Simulation summary

DFT (r2SCAN) predicts that an O atom (bonded to 2 In and 1 Ga; 2.77 Å from the defect) at interstitial H (charge -1; as a hydroxyl; nearest metals Ga at 2.4 Å, Zn at 2.5 Å, In at 2.6 Å, Zn at 2.7 Å and Ga at 3.1 Å) in amorphous indium gallium zinc oxide with an atomic ratio of In:Ga:Zn = 2:1:1 (remark: not checked against measurements; a learned potential made the glass; metals trap two of the electrons, and in HSE06 such forms are almost never as stable as charge +1; includes a lasting rearrangement of the glass; without the cell's charged background, about 0.2 eV higher per unit of positive charge; with the core hole its sign may differ) has an O 1s binding energy shift without final-state effects, relative to the O average in the defect-free film of 0.06 eV and an initial-state contribution to the O 1s binding energy shift, referenced to the same atom with no defect present of 0.10 eV.
ωB97M-V//ωB97X-D3(BJ) predicts that the gas-phase dissociation SnH3(NHtBu) → SnH3 + NHtBu (remark: not checked against measurements) has a 0 K bond dissociation energy of 2.87 eV.
ωB97M-V//ωB97X-D3(BJ) gives the gas-phase dissociative ionization e⁻ + PdCp(NH2) → Pd(NH2) + Cp⁺ + 2 e⁻ (remark: not checked against measurements) a thermochemical threshold at 0 K of 10.42 eV.
r2SCAN+rVV10 gives an antipolar o-HfO2 (100) film (Pbca, freestanding, 6 cation layers thick) (Miller indices based on a 10.0 × 5.2 × 5.0 Å unit cell, each surface carrying 2 extra O in peroxide form per 26 Å² cell) (remark: not checked against measurements) an avg. bond length (cation layer no. 1 from the higher-vacuum-level surface) of 2.100 Å, an avg. bond length (cation layer no. 2 from the higher-vacuum-level surface) of 2.130 Å, an avg. bond length (cation layer no. 3 from the higher-vacuum-level surface) of 2.132 Å, an avg. bond length (cation layer no. 4 from the higher-vacuum-level surface) of 2.127 Å, an avg. bond length (cation layer no. 5 from the higher-vacuum-level surface) of 2.120 Å and an avg. bond length (cation layer no. 6 from the higher-vacuum-level surface) of 2.224 Å.
B2GP-PLYP-D3(BJ)//ωB97X-D3(BJ) gives the gas-phase dissociative electron attachment e⁻ + Ti(SiMe3)Cl3 → TiCl3⁻ + SiMe3 (remark: not checked against measurements) a thermochemical threshold at 0 K of 0.09 eV.
DFT (r2SCAN) gives a Hg substitutional on Si in zincblende SiGe (F-43m, no. 216) (ordered alloy, total magnetic moment 1 μB for q = -1 and 0 μB for q = -2) (remark: less sure for a partly filled level) a configuration coordinate displacement ΔQ for the -1/-2 transition of 1.19 amu^½ Å and a ΔR_max between charge states -1 and -2 of 0.04 Å.
r2SCAN+rVV10 predicts that SiMe3(OMe) adsorbed on Si(100)-(2×1), with one Cl on each dimer atom (molecularly adsorbed at 0.85 per nm²) has a net Bader charge of the adsorbate of 0.01 e and a change in vacuum level on adsorption of -0.28 eV.
ωB97M-V//PBE0-D3(BJ) predicts that the gas-phase reaction PH2Cl → PH2 + Cl has a bond dissociation energy at 298 K (as an enthalpy) of 333.0 kJ/mol, a ΔG_rxn at 298 K and 1 bar of 297 kJ/mol, a ΔG_rxn at 500 K and 1 bar of 272 kJ/mol and a ΔG_rxn at 700 K and 1 bar of 246 kJ/mol.
ωB97X-D3(BJ) gives gaseous SeH(OMe)⁻ (doublet, anion of: hydrido(methoxo)selenium) a center-to-ligand Se-H separation of 1.462 Å, a Se–O separation of 2.411 Å and a θ(H–Se–O) of 80 °.
TASK on r2SCAN geometries gives antimony-doped Si3Ge (P-4m2) with [Sb_Si] = 1.5×10²¹ cm⁻³ (4.17% of that sublattice) (ordered alloy, periodic array of neutral dopants, site beside 2 Si and 2 Ge, at the undoped r2SCAN lattice, site symmetry mm2, no spin-orbit coupling) (remark: not checked against measurements; another form is close in energy, and other methods may prefer it) a doping-induced valence band edge shift (aligned at the host cores) of -0.085 eV, a remaining spectral weight at the top of the valence band of 98 %, a Sb character at the top of the valence band of 5.9 %, a CBM shift upon doping, with host-core alignment of -0.130 eV, a Bloch character retained by the conduction band edge of 97 % and a Sb-projected weight of the conduction-band edge of 4.9 %.
DFT (LDA) predicts that tetragonal (P42/nmc) ZrO2:Sc with Sc at a cation-site fraction of 6.25% and compensating V_O at an O-site fraction of 1.56% (coherent with the (001) plane of the polar phase at 0% biaxial strain, in its own most stable orientation, one SQS supercell (Zr30Sc2O63)) (remark: not checked against measurements) has a pseudocubic short-axis length of 5.015 Å, a bpc (apc ≤ bpc ≤ cpc) of 5.015 Å and a longest cell edge in the pseudocubic setting of 5.201 Å.
HSE06-D3(BJ)//r2SCAN+rVV10 gives the reaction O-H* + Ru(acac)2(CO)2 → O-Ru(acac)(CO)2* + Hacac (Ru(acac)2(CO)2 = bis(acetylacetonato)dicarbonylruthenium) at a full inhibitor layer of bis(dimethylamino)dimethylsilane (bound by SiMe2(NMe2)2 + H* → SiC4H12N* + C2H7N; 2.1 per nm²) on non-crystalline SiO2 with 4.1 surface OH groups per square nanometer (simulation cell cross-section 1.45 nm²) (remark: not checked against measurements; a structure isn't fully relaxed; one patch of a glass that a learned potential made; the slab has a lower form; the top may be a constrained point on the way into the layer) an energy of the transition state with respect to the separated reactants of 1.76 eV and an increase in TS energy caused by the inhibitor, relative to the uninhibited surface, each at its best site of 2.16 eV.
DFT (r2SCAN) gives interstitial O in a TaC(001)/m-HfO2(001)/TaC(001) stack (distance to the outermost electrode plane 2.1 Å, interface 2, sheet density 7.5×10¹³ cm⁻²) (remark: one site in one model; not checked against measurements) an E_f(EF,electrode) relative to molecular O2 of -4.89 eV.
r2SCAN+rVV10//rev-vdW-DF2 gives HN(CH3)2* dissociation to N(CH3)2* + H* at the (321) surface of molybdenum (remark: the same calculation in rev-vdW-DF2 missed its lab check) an activation energy (Ea) relative to the adsorbed reactant state of 0.63 eV and an apparent activation energy relative to the gas-phase reactant of -0.94 eV.
CCSD(T)//PBE0-D3(BJ) predicts that the gas-phase reaction Co2(CO)8 → Co2(CO)7 + CO (remark: not checked against measurements; a large T1 diagnostic; a ground state's spin is unsure) has a ΔH_298K of reaction of 92.1 kJ/mol.
PBE0-D3(BJ)//ωB97X-D3(BJ) gives the gas-phase dissociative ionization e⁻ + BMe2(OCH2CF3) → BMe2⁺ + OCH2CF3 + 2 e⁻ (remark: not checked against measurements) a thermochemical threshold at 0 K of 11.74 eV.
r2SCAN+rVV10 predicts that isolated Co atom on free-standing monolayer h-BN with a 55-77 Stone-Wales defect (landing site for approach from below) (remark: the atom heals the defect) has a Co Bader charge of 0.14 e, a Hirshfeld magnetic moment of Co of 2.60 μB, a spin moment of the whole cell (N↑ − N↓) of 3 μB and a nearest-neighbour Co–B distance of 2.01 Å.
rev-vdW-DF2 predicts that the reaction NbCp(CO)4* → NbCp(CO)3* + CO* on Si-terminated NbSi2(10-12) (remark: this method puts whole depositions too far uphill; the surface itself rearranges) has a reaction energy E_rxn, non-interacting separate adsorbates of -1.40 eV.
rev-vdW-DF2//r2SCAN+rVV10 predicts that the reaction Cl* + H* → HCl (ligand's removal by adsorbed hydrogen; following HCl → Cl* + H*) on bare Ir(111) surface (periodic surface cell, 1.02 nm²) (remark: not checked against measurements) has an overall reaction energy, products separated of 1.26 eV, an energy change of reaction up to the adsorbed products of 1.04 eV and an energy of desorption of the gaseous product of 0.22 eV.
CCSD(T)//ωB97X-D3(BJ) predicts that gaseous Te(vinyl)Cl (name: chloro(vinyl)tellurium) (remark: not checked against measurements) has a vertical IE of 8.29 eV, an adiabatic ionisation energy of 8.26 eV, a vertical electron affinity (VEA) of 0.52 eV, an adiabatic electron affinity of 1.58 eV and a VDE (anion) of 2.55 eV.
ωB97X-D3(BJ) gives gaseous Ni(NH3)⁺ (doublet, cation of: amminenickel) a q_Hirshfeld(Ni) of 0.61 e, a Hirshfeld fragment charge of the coordinated ammonia molecule of 0.39 e, a Hirshfeld spin population on the Ni atom of 0.98 and a net Hirshfeld spin of the NH3 fragment of 0.01.
harmonic transition-state theory on r2SCAN+rVV10//rev-vdW-DF2 predicts that the reaction Ti(N(CH3)2)2Cl* → Ti(N(CH3)2)Cl* + N(CH3)2* on Si-terminated C49-TiSi2(021) (axes a < c < b) (remark: the same calculation in rev-vdW-DF2 missed its lab check on barriers) has a decadic logarithm of the forward rate coefficient in s⁻¹ at 200 °C of 12.0, a decadic logarithm of the forward rate coefficient in s⁻¹ at 300 °C of 12.2, a decadic logarithm of the forward rate coefficient in s⁻¹ at 400 °C of 12.3 and a log10 kb (s⁻¹ per site, unit coverages) at 300 °C of 7.2.
hybrid DFT (HSE06) predicts that a Fe substitutional on Ti in anatase TiO2 (most stable geometry for each charge state) (remark: an unsure charge correction; the supercell may bias an open shell's anisotropy; not checked against measurements) has a variation in defect formation energy with Fermi level at the top of the valence band, charge state -2, isotropic volume change of +1.5% of -110 meV, a strain-induced shift in formation energy under +2% in-plane biaxial strain on (001), q = -2, EF = E_VBM of -371 meV and a ΔE^f (q = -2, EF = Ev, σ ∥ [100], ε = +1%) of -68 meV.
r2SCAN ΔSCF on r2SCAN+rVV10 geometries predicts that an O atom (in CH3O; bonded to C, and to Si of the surface) of reacted MeOH (split into CH3O (on Si) and H (on N)) on beta-Si3N4 (0001) (clean surface) (coverage 0.67 × 10¹⁴ cm⁻²) (remark: not checked against measurements; the surface is metastable, as it has a lower form; other products may be lower) has an O 1s XPS chemical shift referenced to gaseous methanol (O bonded to H and C) of -1.79 eV, an initial-state part of the O 1s shift (relative to O bonded to H and C in gaseous MeOH) of 0.41 eV and a final-state (screening) part of the O 1s shift (relative to O bonded to H and C in gaseous MeOH) of -2.20 eV.
DFT (r2SCAN) predicts that a free-standing 0.38 nm thick (110) film of NiSi2 (nickel silicide) (Fm-3m, no. 225) (d = 2 ML, current parallel to [001], T = 300 K) (remark: not checked against measurements) has a ballistic conductance normalised to width of 3.20 G₀/nm, a G_ballistic/A of 0.652 ×10¹⁵ S/m², a conductance per unit cross section relative to bulk in the ballistic limit of 1.25 and an electrical conductivity normalized to the bulk value for the same constant relaxation time of 1.21.
hybrid DFT (HSE06) gives Li on Mg's site in MgAl2O4 spinel (Fd-3m) (remark: a lower state may be missing; a charge may not be stable; the carriers may be the host's own; the host's gap may be too narrow; not checked against measurements) a transition level ε(+/0) measured from the VBM of 0.03 eV and a donor ionization energy (+/0) of 7.15 eV.
r2SCAN+rVV10 gives wurtzite GaN with Gd on 8.33% of the cation sites (stress-free, one quasi-random Ga44Gd4N48 cell) a cell volume per cation of 23.65 Å³, a ratio of the c to the a lattice parameter of 1.614 and an average internal parameter u of 0.3792.
ωB97M-V/SMD//B3LYP-D4 predicts that Ge–O bond cleavage in Ge(OH)3-OSi(OH)3 (a cluster model of SiGe oxide) by HF in aqueous solution (associative attack at 1 molar etchant, with 3 more water molecules included explicitly) (remark: this method missed its lab check) has a gas-phase electronic contribution to the activation free energy at 25 °C of -56.1 kJ/mol, a continuum solvation component of the Gibbs free energy barrier at 25 °C of 15.5 kJ/mol, a ΔZPVE term in ΔG‡ (25 °C) of 11.4 kJ/mol, a thermal enthalpy part of the Gibbs energy barrier at 25 °C of -4.6 kJ/mol and an entropic component of the activation free energy (−TΔS, 25 °C) of 63.9 kJ/mol.
r2SCAN+rVV10//rev-vdW-DF2 gives the reaction CH3C(CH)OH* → CH3C(C)OH* + H* on Cu(111) (remark: not checked against measurements) a reaction energy E_rxn, non-interacting separate adsorbates of 0.15 eV.
DFT (r2SCAN) gives a vacancy of In next to interstitial H in CuAu-I ordered InGaAs2 (P-4m2) (an ordered alloy, in its lowest form at each charge) (remark: one charge would lose its carrier to a band; not checked against measurements) a transition level ε(-/2-) measured from the VBM of 0.30 eV, a pressure coefficient of the (-1/-2) charge transition level with respect to the valence band edge of 2 meV/GPa and a d[EC − ε(-1/-2)]/dP of 94 meV/GPa.
hybrid DFT (HSE06) predicts that a P substitutional on O in sinoite (Si2ON2) (remark: a charge may not be stable; the host's gap may be too narrow; not checked against measurements) has a transition level ε(2+/+) measured from the VBM of 0.54 eV and a transition level ε(2+/+) measured down from the CBM of 6.06 eV.
transition-state theory on r2SCAN+rVV10 predicts that the reaction O-[C3H9Si]* + HfCl4 → O-HfCl3* + [C3H9Si]Cl at a full inhibitor layer of (dimethylamino)trimethylsilane (bound by SiMe3(NMe2) + H* → SiC3H9* + C2H7N; 3.0 per nm²) on hydroxylated m-ZrO2(-111) surface (4.5 bridging OH/nm²) (at a gas pressure of 10 Pa, in a 1.33 nm² simulation cell) (remark: not checked against measurements; from a constrained structure, not a true saddle; the top may be a constrained point on the way into the layer; with estimated vibrations) has a log10 of the net turnover frequency in s⁻¹ at 150 °C, neglecting competing reactions of -7.1, a log10 of the net turnover frequency in s⁻¹ at 250 °C, neglecting competing reactions of -5.7 and a log10 of the net turnover frequency in s⁻¹ at 350 °C, neglecting competing reactions of -4.8.